First-principles data

Compound, System, Method, Remark, Result
NH3 on CH2CHCH2/Mo(321) at a precoverage of 2.7 CH2CHCH2/nm², surface cell area 1.11 nm², r2SCAN+rVV10//rev-vdW-DF2, the same calculation in rev-vdW-DF2 missed its lab check on clean surfaces, adsorption energy (negative if bound) -0.88 eV; change in adsorption energy from the clean surface (positive if weaker) 0.41 eV
HCHO on Ir(111) in the presence of preadsorbed EtCp (1.9 ligands/nm²), surface cell area 1.61 nm², r2SCAN+rVV10//rev-vdW-DF2, the same calculation in rev-vdW-DF2 missed its lab check on clean surfaces, adsorption energy (negative if bound) -1.26 eV
Ru(chd)(CO)3 adsorbed on Ru(10-15) precovered with 5.9 NH per nm², "1.69 nm² cell, chd: 1,3-cyclohexadiene", rev-vdW-DF2, "this method missed its lab check on clean surfaces; the layer rearranges into a higher form than its reference, and a lower one may exist; an adsorbed state may be short-lived; the search may have missed a lower arrangement of the layer", adsorption energy (negative if bound) -2.73 eV
Rh(acac)(cod) adsorbed on Rh(111) precovered with 15.9 Zn per nm², "1.57 nm² cell, acac: acetylacetonate, cod: 1,5-cyclooctadiene", rev-vdW-DF2, this method missed its lab check on clean surfaces, adsorption energy (negative if bound) -0.83 eV
TiCl4 adsorbed on Al-terminated γ-TiAl(110) precovered with 8.8 CH3 per nm², 1.37 nm² cell, optB88-vdW//rev-vdW-DF2, "the same calculation in rev-vdW-DF2 missed its lab check on clean surfaces; the surface itself rearranges; the layer rearranges into a higher form than its reference, and a lower one may exist; the layer has a lower arrangement that the search missed; the search may have missed a lower arrangement of the layer; may include a further rebuilding of the surface; the layer is metastable", adsorption energy (negative if bound) -0.99 eV; change in adsorption energy from the clean surface (positive if weaker) 1.51 eV
HNMe2 adsorbed on α-quartz SiO2(0001) with 9.7 F per nm², molecularly adsorbed at 0.70 per nm², RPBE-D3//r2SCAN+rVV10, not checked against measurements, adsorption energy (negative if bound) -0.67 eV
MoF5 on Mo3Si(110) with Si termination and an I precoverage of 5.2 per nm², surface cell area 1.35 nm², rev-vdW-DF2, this method missed its lab check on clean surfaces, adsorption energy (negative if bound) -2.19 eV
TiF3 adsorbed on Si/Ti-terminated Ti5Si3(0001), -, optB88-vdW//rev-vdW-DF2, the same calculation in rev-vdW-DF2 missed its lab check; the program warned about an electronic state, "adsorption energy (negative if bound) -3.55 eV; formation energy (against Ti(s), HF(g) and H2(g)) -7.01 eV"
CH4 on β-Si3N4(0001) with 6.0 Si-H and 6.0 NH per nm², molecularly adsorbed at 0.67 per nm², HSE06-D3//r2SCAN+rVV10, not checked against measurements, adsorption energy (negative if bound) -0.20 eV
"adsorbed HCl on tetragonal WSi2(112) (Si termination, 12.1 F/nm² preadsorbed)", surface cell area 1.24 nm², RPBE//rev-vdW-DF2, the same calculation in rev-vdW-DF2 missed its lab check on clean surfaces; the surface itself rearranges; the layer has a lower arrangement that the search missed; the search may have missed a lower arrangement of the layer; may include a further rebuilding of the surface, adsorption energy (negative if bound) 0.08 eV; change in adsorption energy from the clean surface (positive if weaker) 0.07 eV
"CH3 at the mono-H-terminated Si(111) surface, one H per topmost Si", molecularly adsorbed at 0.87 per nm², RPBE-D3//r2SCAN+rVV10, "not checked against measurements; at best metastable, as a reacted form is lower in r2SCAN+rVV10; a bond of the surface opens", adsorption energy (negative if bound) -0.52 eV
"SiMe3Cl adsorbed on diamond(111), with one H on each top C atom", molecularly adsorbed at 1.14 per nm², HSE06-D3//r2SCAN+rVV10, not checked against measurements, adsorption energy (negative if bound) -0.39 eV